Formula	System	Functional	Remark	Adsorption energy (negative if bound) [eV]
pyridine adsorbed on α-cristobalite SiO2(101) with 4.9 single silanols per nm²	coverage 0.61 per nm², intact	RPBE-D3//r2SCAN+rVV10	the same calculation in r2SCAN+rVV10 missed its lab check	-0.84